| formula | symmetry | case | functional | remark | result |
|---|---|---|---|---|---|
| NiAs-type AlP | #194 | - | MS1 | - | density of states N(E) averaged over approximately E_F ± 0.4 eV 0.149 states/eV per atom |
| HfMoPt4Si6 | #6 | - | DFT-LDA | - | density of states N(E) averaged over approximately E_F ± 0.4 eV 0.284 states/eV per atom |
| AlO4W | #65 | substitutional Si on the O site (Si_O) (next to 1 Al and 2 W), 12.5% Si-doped | HSE | doubtful: the average over energy may be far from the value at the Fermi level itself, and can even change the other way | density of states N(E) averaged over approximately E_F ± 0.4 eV 0.062 states/eV per atom |
| Cu2PdTi2Zn2 | #166 | - | GGA-PBEsol | - | density of states N(E) averaged over approximately E_F ± 0.4 eV 0.592 states/eV per atom; spin polarisation of the electronic states near the Fermi level 0.45 %; largest on-site spin moment 0.420 Bohr magnetons |
| Al4Ba2GaSi3 | #115 | neutral antisite Ga on the Si sublattice (Ga_Si) (4-fold site), cell size N_atoms = 40 | r²SCAN | doubtful | density of states N(E) averaged over approximately E_F ± 0.4 eV 0.295 states/eV per atom |
| Ag7Sn | #225 | neutral antisite Ag on the Sn sublattice (Ag_Sn), cell size N_atoms = 32 | r²SCAN+SOC | doubtful | density of states N(E) averaged over approximately E_F ± 0.4 eV 0.252 states/eV per atom |
| LaAu4Ag2 | I4/mmm | Pb substituting for Ag, 12.5% Pb | GGA-PBEsol | - | density of states N(E) averaged over approximately E_F ± 0.4 eV 0.438 states/eV per atom |
| Mg2NiRhSb2 | #15 | - | optB86b-vdW | - | density of states N(E) averaged over approximately E_F ± 0.4 eV 0.572 states/eV per atom |
| CrGa3Ti4 | #139 | substitutional Ta on the Ti site (Ta_Ti), 1 of 16 replaced | WC | - | density of states N(E) averaged over approximately E_F ± 0.4 eV 0.717 states/eV per atom |
| AlCuV2 | #123 | neutral antisite Al on the vanadium sublattice (Al_V), cell size N_atoms = 32 | HSE | - | density of states N(E) averaged over approximately E_F ± 0.4 eV 0.535 states/eV per atom |
| Sc4Sn3 | I-43d | neutral Sn vacancy, 28-atom cell | TM | - | density of states N(E) averaged over approximately E_F ± 0.4 eV 0.872 states/eV per atom |
| GaSrZn3 | #107 | neutral vacant Sr site (Va_Sr), cell size N_atoms = 25 | r²SCAN+SOC | - | density of states N(E) averaged over approximately E_F ± 0.4 eV 0.415 states/eV per atom |
| hexagonal Sb2Te | - | substitutional Mn on the Sb site (Mn_Sb) (site 3 of 3), 1 of 24 replaced | rVV10 | - | density of states N(E) averaged over approximately E_F ± 0.4 eV 0.264 states/eV per atom; spin polarisation of the electronic states near the Fermi level 13.86 %; net spin magnetization integrated over the cell 4.119 Bohr magnetons; largest on-site spin moment 3.975 Bohr magnetons |
| Hf9BiSi5 | C2/m | far pair | HSE | - | density of states N(E) averaged over approximately E_F ± 0.4 eV 0.449 states/eV per atom |
| AsInPd3 | #1 | substitutional Ag on the In site (Ag_In) (site 1 of 2), 1 of 6 replaced | GGA-PBEsol | - | density of states N(E) averaged over approximately E_F ± 0.4 eV 0.409 states/eV per atom |
| Fe4Ni4Pt5 | #2 | neutral vacant Fe site (Va_Fe), cell size N_atoms = 26 | r²SCAN | - | density of states N(E) averaged over approximately E_F ± 0.4 eV 0.690 states/eV per atom; spin polarisation of the electronic states near the Fermi level -56.75 %; net spin magnetization integrated over the cell 32.86 Bohr magnetons; largest on-site spin moment 3.403 Bohr magnetons |